According to hybrid DFT (HSE06), ZnLiCsS$_{2}$ (#119) has a calculated band gap of 3.77 eV.